Calculated properties

r²SCAN + one-dimensional multiphonon theory with HSE06 coupling gives a germanium-on-yttrium substitution in cubic O3Y2 (on the Y site with 6 O neighbours at a mean 2.28 Å, net spin 1 μB at charge -2 and 0 μB at charge -3) (remark: such values missed their lab check badly, and real capture can be far faster) a direct multiphonon electron capture cross-section at 300 K, charge state -2 of 4e-22 cm².

DD-r²SCAN predicts that a defect pair of an oxygen monovacancy and a nitrogen-on-oxygen substitution in bixbyite In2O3 (net spin 1 μB at charge +2 and 0 μB at charge +1, in a metastable form at charge +2) (remark: one charge is never the lowest (negative U)) has a charge-state transition level (+/2+) referenced to the VBM of 1.46 eV and a charge-state transition level (+/2+) under the CBM of 2.06 eV.